r2SCAN-D4//PBE0-D3(BJ) gives the gas-phase reaction Os(CO)4 → Os(CO)3 + CO (remark: this method missed its lab check) a bond dissociation enthalpy at 298 K of 230.4 kJ/mol.
CCSD(T)//PBE0-D3(BJ) predicts that the gas-phase reaction ZnCl(O2CH) → ZnCl + O2CH (remark: not checked against measurements; a large T1 diagnostic; the program warned about an electronic state) has a bond dissociation enthalpy at 298 K of 453.8 kJ/mol.